Calculated properties

Within r2SCAN+D3(BJ), Ge substituting for Sb in Bi3SbS2Te4 (Pm) (1 in 4) (remark: doubtful) is found to have an energy of substitution of 0.4 eV.